Simulation summary

- cubic Ba$_2$TiSnS$_6$ (Fm-3m, No. 225): DFT (LDA) (remark: without LO-TO splitting) top optical phonon 425 cm-1
- GaVO4 (F-43m), on the lattice of AlVO4: DFT (PBEsol) (remark: without LO-TO splitting) top optical phonon 1106 cm-1
- K2CaIBr3 (Cm), +2% uniaxial strain along [010]: DFT (r2SCAN) (remark: without LO-TO splitting) top optical phonon 200 cm-1
- tetragonal lithium zinc phosphate (I-4, No. 82), +0.5% uniaxial strain along [100]: DFT (PBEsol) (remark: without LO-TO splitting) top optical phonon 1002 cm-1